Simulation summary

- a free-standing (101) film of 8 cation layers cut from polar orthorhombic (Pca21) Hf0.5Zr0.5O2, polar axis c, Hf and Zr in alternate planes, with 2 H2O taken up on each face per 37 Å² cell: one-shot HSE06 on r²SCAN+rVV10 orbitals and geometries (remark: this method missed its lab check; it may have no barrier to the lower form; sensitive to the arrangement of H; only metastable; the k-mesh can miss a band edge) ionisation potential from the bulk valence band maximum at the positively polarised face 5.65 eV, ionisation energy I from bulk Ev at the surface with negative bound charge 8.64 eV
- a free-standing (010) film of 6 cation layers cut from polar orthorhombic (Pca21) ZrO2, polar axis c, with 2 × (O added as a peroxide) on each face per 27 Å² cell: HSE06 on r²SCAN+rVV10 geometries (remark: not checked against measurements; the k-mesh can miss a band edge) ionization energy averaged over both surfaces 8.76 eV, depth of the conduction band minimum below the vacuum level, averaged over both faces 4.64 eV, calculated energy band gap (counting any surface states) 4.13 eV